{"formula": "Bi3O3(OH)F2", "sg": "P1", "xc": "G0W0 from r²SCAN (with r²SCAN's spin-orbit coupling added)", "computed spin-orbit-corrected G0W0 minimum direct gap [eV]": 4.48, "computed offset of the smallest direct gap above the band gap in G0W0 with SOC [eV]": 0.12}
{"formula": "CaPtO3", "sg": "Cmcm", "xc": "DFT-HSE06", "computed band-gap energy [eV]": 3.17}
{"formula": "cesium barium strontium iodide Cs2BaSrI6", "sg": "P21/c", "xc": "r²SCAN+rVV10", "formation energy per atom [eV per atom]": -1.91}
{"formula": "cesium aluminum vanadium fluoride CsAlVF6", "sg": "F-43m", "xc": "DFT-r2SCAN", "cell volume per atom [Å^3/atom]": 14.4}